Computed values

Task: estimate the PET-OMat-S (machine-learned potential) result for the (101) surface of Zr5Te4 in I4/m (3.6 Å film).
Answer: surface formation energy 1.02 J/m2